- orthorhombic Zr3TaC2N2 (Cmmm): PET-OMAD-S (machine-learned potential) modulus of rigidity (Hill average) 145.1 GPa, Hill Young's modulus E_H 363.7 GPa, polycrystalline Poisson's ratio ν (Hill average) 0.253, longitudinal acoustic velocity (polycrystalline average) 7.012 km s⁻¹, polycrystalline transverse sound velocity 4.030 km s⁻¹, Debye temperature derived from elastic moduli 585.8 K
- Cu2HgGeS2Te2 (C2): PBEsol modulus of rigidity (Hill average) 24.27 GPa, Hill Young's modulus E_H 64.66 GPa, polycrystalline Poisson's ratio ν (Hill average) 0.332, longitudinal acoustic velocity (polycrystalline average) 3.889 km s⁻¹, polycrystalline transverse sound velocity 1.950 km s⁻¹, Debye temperature derived from elastic moduli 227.7 K
- monoclinic TaTiC (P21/m): SevenNet-0 (machine-learned potential) (remark: doubtful: the cell is unstable against strain in DFT) modulus of rigidity (Hill average) 71.80 GPa, Hill Young's modulus E_H 190.6 GPa, polycrystalline Poisson's ratio ν (Hill average) 0.327, longitudinal acoustic velocity (polycrystalline average) 5.352 km s⁻¹, polycrystalline transverse sound velocity 2.713 km s⁻¹, Debye temperature derived from elastic moduli 378.7 K
- orthorhombic Al3Ir3Ti2HfMg3 (Imm2): PET-OMAD-S+D3(BJ) (machine-learned potential) modulus of rigidity (Hill average) 65.30 GPa, Hill Young's modulus E_H 172.0 GPa, Γ-point frequency of the computational cell's topmost phonon branch 411.6 1/cm, ΔH_mix relative to MgTiIrAl (F-43m) and MgHfIrAl (F-43m) 2.388 meV per atom, polycrystalline Poisson's ratio ν (Hill average) 0.317, longitudinal acoustic velocity (polycrystalline average) 5.104 km s⁻¹
- RuPt2Ag (P4/mmm): PET-OMAD-S (machine-learned potential) modulus of rigidity (Hill average) 93.09 GPa, Hill Young's modulus E_H 243.7 GPa, C11 383.6 GPa, C12 114.2 GPa, C13 158.8 GPa, C33 286.6 GPa
- monoclinic Cd3ZnMg2Se4Te2 (Cm): PET-OMAD-S (machine-learned potential) modulus of rigidity (Hill average) 14.40 GPa, Hill Young's modulus E_H 39.10 GPa, Γ-point frequency of the computational cell's topmost phonon branch 301.3 1/cm, ΔH_mix relative to MgZn2Se2Te (P3m1) and MgCd2Se2Te (P3m1) 6.124 meV per atom, polycrystalline Poisson's ratio ν (Hill average) 0.357, longitudinal acoustic velocity (polycrystalline average) 3.621 km s⁻¹
- Ti4GaGe (P-6m2): PET-MAD-S 1.6 (machine-learned potential) modulus of rigidity (Hill average) 62.95 GPa, Hill Young's modulus E_H 161.8 GPa, C11 224.3 GPa, C12 109.7 GPa, C13 59.22 GPa, C33 229.8 GPa
- monoclinic K5H4F (C2/m): PET-MAD-S 1.6 (machine-learned potential) modulus of rigidity (Hill average) 13.22 GPa, Hill Young's modulus E_H 31.65 GPa, polycrystalline Poisson's ratio ν (Hill average) 0.197, longitudinal acoustic velocity (polycrystalline average) 4.544 km s⁻¹, polycrystalline transverse sound velocity 2.792 km s⁻¹, Debye temperature derived from elastic moduli 330.5 K
- trigonal ZnPb2SSe2 (P-3m1): PET-OMat-S (machine-learned potential) modulus of rigidity (Hill average) 11.71 GPa, Hill Young's modulus E_H 32.70 GPa, C11 68.04 GPa, C12 49.36 GPa, C13 36.52 GPa, C33 92.84 GPa
- rhombohedral Al6Ni2W3Nb (R3m): PET-OMat-S (machine-learned potential) modulus of rigidity (Hill average) 110.7 GPa, Hill Young's modulus E_H 273.1 GPa, Γ-point frequency of the computational cell's topmost phonon branch 557.8 1/cm, ΔH_mix relative to W2NiAl3 (R-3m) and Nb2NiAl3 (R-3m) -5.418 meV per atom, polycrystalline Poisson's ratio ν (Hill average) 0.234, longitudinal acoustic velocity (polycrystalline average) 5.951 km s⁻¹
- rhombohedral Ta2AgLiO6 (R3): PBEsol modulus of rigidity (Hill average) 67.66 GPa, Hill Young's modulus E_H 173.9 GPa, Γ-point frequency of the computational cell's topmost phonon branch 900.1 1/cm, ΔH_mix relative to LiTaO3 (R3c) and AgTaO3 (R3c) 18.83 meV per atom, polycrystalline Poisson's ratio ν (Hill average) 0.285, longitudinal acoustic velocity (polycrystalline average) 5.195 km s⁻¹
- rhombohedral ZnGaPdLa (R3m): PET-OMAD-S (machine-learned potential) modulus of rigidity (Hill average) 19.67 GPa, Hill Young's modulus E_H 53.99 GPa, C11 143.3 GPa, C12 84.52 GPa, C13 53.92 GPa, C33 60.15 GPa
- triclinic PbSnGeCSi8 (P1): SevenNet-l3i5 (machine-learned potential) modulus of rigidity (Hill average) 25.68 GPa, Hill Young's modulus E_H 68.53 GPa, Γ-point frequency of the computational cell's topmost phonon branch 702.5 1/cm, ΔH_mix relative to SnPbGe2Si8 (P1) and SnPbC2Si8 (P1) 46.05 meV per atom, polycrystalline Poisson's ratio ν (Hill average) 0.334, longitudinal acoustic velocity (polycrystalline average) 4.979 km s⁻¹
- Tl5Cl2Br3 (C2/m): PET-MAD-S 1.6 (machine-learned potential) modulus of rigidity (Hill average) 5.73 GPa, Hill Young's modulus E_H 15.65 GPa, polycrystalline Poisson's ratio ν (Hill average) 0.365, longitudinal acoustic velocity (polycrystalline average) 2.082 km s⁻¹, polycrystalline transverse sound velocity 0.960 km s⁻¹, Debye temperature derived from elastic moduli 97.91 K
- monoclinic Pt2TiGe3 (Pm): PET-OMat-S (machine-learned potential) modulus of rigidity (Hill average) 36.38 GPa, Hill Young's modulus E_H 97.43 GPa, polycrystalline Poisson's ratio ν (Hill average) 0.339, longitudinal acoustic velocity (polycrystalline average) 3.781 km s⁻¹, polycrystalline transverse sound velocity 1.865 km s⁻¹, Debye temperature derived from elastic moduli 240.8 K
- tetragonal NiRu2Ti (P4/mmm): MACE-MPA-0 (machine-learned potential) modulus of rigidity (Hill average) 75.12 GPa, Hill Young's modulus E_H 200.2 GPa, C11 301.0 GPa, C12 169.9 GPa, C13 180.3 GPa, C33 194.6 GPa
- TiFe2Pb (Fm-3m): PET-OMat-S (machine-learned potential) modulus of rigidity (Hill average) 76.91 GPa, Hill Young's modulus E_H 197.5 GPa, C11 240.4 GPa, C12 108.4 GPa, C44 85.17 GPa, polycrystalline Poisson's ratio ν (Hill average) 0.284
- NiPd3Zn4As4 (P-43m): MACE-MPA-0 (machine-learned potential) modulus of rigidity (Hill average) 13.62 GPa, Hill Young's modulus E_H 39.03 GPa, Γ-point frequency of the computational cell's topmost phonon branch 180.9 1/cm, ΔH_mix relative to NiZnAs (F-43m) and PdZnAs (F-43m) -6.708 meV per atom, polycrystalline Poisson's ratio ν (Hill average) 0.433, longitudinal acoustic velocity (polycrystalline average) 3.909 km s⁻¹
- hexagonal Hf4GeC2P (P-6m2): PET-OMAD-S (machine-learned potential) modulus of rigidity (Hill average) 103.1 GPa, Hill Young's modulus E_H 255.5 GPa, C11 270.7 GPa, C12 95.12 GPa, C13 112.2 GPa, C33 291.8 GPa
- monoclinic Zn5MgTeSSe4 (Cm): MACE-MPA-0+D3(BJ) (machine-learned potential) modulus of rigidity (Hill average) 21.59 GPa, Hill Young's modulus E_H 57.71 GPa, Γ-point frequency of the computational cell's topmost phonon branch 346.6 1/cm, ΔH_mix relative to MgZn5S2Se4 (Cm) and MgZn5Te2Se4 (Cm) 18.28 meV per atom, polycrystalline Poisson's ratio ν (Hill average) 0.337, longitudinal acoustic velocity (polycrystalline average) 4.263 km s⁻¹
- monoclinic Mo2WS4Te2 (Cm): rVV10 modulus of rigidity (Hill average) 29.37 GPa, Hill Young's modulus E_H 73.77 GPa, polycrystalline Poisson's ratio ν (Hill average) 0.256, orientationally averaged effective hole mass (harmonic average) 1.002 mₑ
- InGa2Al2N5 (Imm2): PET-OMAD-S (machine-learned potential) modulus of rigidity (Hill average) 90.43 GPa, Hill Young's modulus E_H 231.3 GPa, polycrystalline Poisson's ratio ν (Hill average) 0.279, estimated Vickers hardness (empirical correlation) 13.65 GPa, longitudinal acoustic velocity (polycrystalline average) 7.418 km s⁻¹, polycrystalline transverse sound velocity 4.108 km s⁻¹
- trigonal Al2GaBN4 (P3m1): PET-OMAD-S (machine-learned potential) modulus of rigidity (Hill average) 92.88 GPa, Hill Young's modulus E_H 243.4 GPa, C11 321.9 GPa, C12 191.1 GPa, C13 100.7 GPa, C33 500.2 GPa
- VNiGa2 (P4/mmm): PET-OMat-S (machine-learned potential) modulus of rigidity (Hill average) 58.77 GPa, Hill Young's modulus E_H 155.3 GPa, C11 232.4 GPa, C12 73.42 GPa, C13 129.7 GPa, C33 175.2 GPa